First-principles data

When Ga2GeS [I-42d, No. 122] is calculated with r²SCAN+rVV10, the shear modulus of elasticity is 39 GPa and the Young's modulus of elasticity is 97 GPa.